ordered Cd0.75Zn0.25Se in Pm, No. 6; DFT-PBEsol (remark: without LO-TO splitting); top zone-centre optical mode: 207 cm⁻¹
titanium orthosilicate in Cc, No. 9; rigid-ion Morse (force field); bulk modulus K: 109 GPa
Br1 Cl2 K3 in I4/mmm, No. 139, +2% uniaxial strain along [110]; DFT-PBEsol; unit-cell parameter a: 4.540 Å; unit-cell parameter c: 19.00 Å; density: 2.275 g cm⁻³; average nearest-neighbour interatomic distance: 3.122 Å; shortest Cl–neighbor distance in the first coordination shell: 3.097 Å; maximum first-shell bond length around chlorine: 3.246 Å
B1 Ga1 N1 P1 in P3m1, No. 156, at 2 GPa; r2SCAN+rVV10; unit-cell parameter a: 2.565 Å; unit-cell parameter c: 8.892 Å; density: 4.114 g cm⁻³; average nearest-neighbour interatomic distance: 2.023 Å; shortest Ga–neighbor distance in the first coordination shell: 2.565 Å; maximum first-shell bond length around gallium: 2.742 Å
O5 Ti1 W1 in I4mm, No. 107, at 3 GPa; DFT (LDA); mean atomic volume: 16.7 Å³/atom
C2 Hf1 N3 Nb2 Zr2 in Imm2, No. 44, +2.4% uniaxial strain along [100]; DFT-PBEsol; density of states N(E) averaged over approximately EF ± 0.2 eV: 0.329 states/eV per atom; energy difference ΔE with respect to the unstrained lattice: 8.341 meV per atom; uniaxial stress (tension positive): 9.821 GPa
Pd4 Pt2 Si3 in Amm2, No. 38; DFT-PBE; mean atomic volume: 14.7 Å³/atom
sodium niobium oxide in Pna21, No. 33; CHGNet 0.3.0 (machine-learned potential); energy difference ΔE with respect to the Pm-3m phase: -24.10 meV per atom
C1 Cr2 Fe1 Sn1 in P4/mmm, No. 123; revPBE; magnetic moment: 0.78 μB/atom
TiMoC in P3m1; revPBE; calculated VBM–CBM gap: 0.00 eV
ordered InP0.8As0.2 in R3m, No. 160; DFT (LDA); unit-cell parameter a: 4.154 Å; unit-cell parameter c: 50.83 Å; density: 5.070 g cm⁻³; average nearest-neighbour interatomic distance: 2.532 Å
WSi in P-6m2; RPBE; density of states N(E) averaged over approximately EF ± 0.2 eV: 0.332 states/eV per atom; mean magnitude of the group velocity on the Fermi surface: 4.831 10⁵ m/s
S6 Sn2 Ti1 in P-3m1, No. 164, +1.6% biaxial strain in the (0001) plane, other dimensions held; PBE+D3(BJ); direction-averaged hole mass mh (harmonic mean): 0.936 mₑ; energy difference ΔE with respect to the unstrained lattice: 5.132 meV per atom; mean in-plane stress σ∥ (positive = tensile): 2.479 GPa
GeSi4 in R3m, +2% uniaxial strain along [0001]; DFT-PBE; average transverse strain: -0.301 %
Hg4S2SeTe in P3m1; Stillinger-Weber (force field); C44: 17.53 GPa; νH: 0.352; polycrystalline longitudinal elastic wave velocity vl: 3.126 km/s; isotropic aggregate VS: 1.495 km/s; θD from the mean sound velocity: 165.4 K
ordered NiGe0.25Si0.75 in R3, No. 146; DFT-PBE (remark: without LO-TO splitting); top zone-centre optical mode: 365 cm⁻¹